## La4Ag5Au (Amm2)
DFT-HSE06 results
density of states N(E) averaged over approximately EF ± 0.2 eV: 0.685 states/eV per atom

## V3Nb3Ge2Si (P-62m), at 10 GPa
OFR2 results
net magnetization: 0.4 μ_B/atom

## copper silver sulfide (AgCuS) (Cmcm), -3% biaxial strain in the (001) plane, other dimensions held
DFT-r2SCAN results
E(ε) − E(0): 21.50 meV/atom
average in-plane stress (σxx + σyy)/2 (tensile > 0): -6.551 GPa

## Heusler MnNi2Sb, +2% uniaxial strain along [001]
DFT-r2SCAN results
net magnetization: 1.1 μ_B/atom
lab value: unstrained MnNi2Sb (L21, Fm-3m): saturation moment per atom = 0.88 μB (spontaneous magnetisation at 4.2 or 5 K)